Simulation summary

a-In2O3, O atom (bonded to 4 In; to 3 In without the defect; 3.56 Å from the defect) at interstitial H (charge -1; as a hydroxyl; nearest metals In at 2.7 Å, In at 2.9 Å, In at 2.9 Å, In at 3.0 Å and In at 3.2 Å)
functional: r²SCAN
remark: not checked against measurements; a learned potential made the glass; the structure isn't a minimum in HSE06; it may ionize in a larger cell; metals trap two of the electrons, and in HSE06 such forms are almost never as stable as charge +1; includes a lasting rearrangement of the glass; without the cell's charged background, about 0.2 eV higher per unit of positive charge; with the core hole its sign may differ
O 1s XPS binding energy shift (initial-state approximation) referenced to the mean of all O sites in the defect-free film: -0.77 eV
initial-state ΔBE(O 1s) vs. the same atom without the defect: -0.54 eV

β-Si3N4(0001) termination carrying 6.0 OH + 6.0 NH per nm², N atom (in C6H18HfN3; bonded to 2 C and Hf; one of 3 alike) of the adsorbed product of the step O-H* + Hf(NMe2)4 → O-Hf(NMe2)3* + HNMe2, coverage 0.67 per nm²
functional: HSE06 ΔSCF on r2SCAN+rVV10 geometries
remark: not checked against measurements; the surface is metastable, as it has a lower form; the product may have lower forms
N 1s core-level shift with respect to N bound to 2 C and Hf in gas-phase Hf(NMe2)4: 0.33 eV

the reaction SiH3Cl* → SiH3* + Cl* on Si-terminated Mo3Si(110)
functional: optB88-vdW//rev-vdW-DF2
remark: not checked against measurements
ΔE of reaction with adsorbates at infinite separation: 0.13 eV

stepped 4H-SiC(0001) surface with bilayer steps, H-terminated except at the reaction site, reaction SiH4(g) → SiH3* + H* (dissociative adsorption; SiH3 goes to the C atom and H to the Si atom) at an atom of a step's edge and a top atom bonded to it (bare C and bare Si), 2.62 nm² cell
functional: ωB97M-V//r2SCAN+rVV10
remark: r2SCAN+rVV10 missed its lab check on barriers
forward reaction barrier from the adsorbed state: 0.18 eV
TS energy vs. separated reactants: -0.31 eV
backward reaction barrier: 2.49 eV

an extra Zn atom in phosphosilicate glass with one P to eight Si, Fermi level at mid-gap
functional: DD-PBE0 on r2SCAN geometries
remark: not checked against measurements; the glass is a bond-switching model; no lower charge was tried
q of the most stable charge state: 2 e

isolated Ar⁰–Cd⁰ atom pair, lowest electronic state found
functional: scalar-relativistic r2SCAN
energy of the HOMO with the atoms 0.7 Å apart: -3.51 eV
energy of the HOMO with the atoms 0.8 Å apart: -3.56 eV
energy of the HOMO with the atoms 0.9 Å apart: -3.78 eV
energy of the HOMO with the atoms 1 Å apart: -3.88 eV
energy of the HOMO with the atoms 1.1 Å apart: -3.87 eV
energy of the HOMO with the atoms 1.2 Å apart: -3.84 eV

a-InGaZnO4 (low density, 5.24 g/cc), Ga atom (bonded to 4 O; 3.58 Å from the defect) at interstitial H (charge +1; as a hydroxyl; nearest metals Ga at 2.5 Å, Zn at 2.7 Å, In at 2.9 Å, Ga at 3.0 Å and In at 3.0 Å)
functional: LAK on r2SCAN geometries
remark: such values missed their lab check; a learned potential made the glass
C_Q(⁷¹Ga): 11.6 MHz

gas-phase reaction GaEtCl2 → GaCl2 + Et
functional: a collision-limit estimate on r2SCAN-D4//PBE0-D3(BJ)
remark: not checked against measurements
log10 of the upper-bound first-order rate constant (s⁻¹) in the high-pressure limit at 200 °C: -10.5
log10 of the upper-bound first-order rate constant (s⁻¹) in the high-pressure limit at 300 °C: -5.2
log10 of the upper-bound first-order rate constant (s⁻¹) in the high-pressure limit at 400 °C: -1.6